## gaseous BrCN⁺, doublet, cation of: cyanogen bromide
ωB97X-D3(BJ) results
C-Br distance: 1.720 Å
C-N distance: 1.186 Å
Br-C-N angle: 180 degrees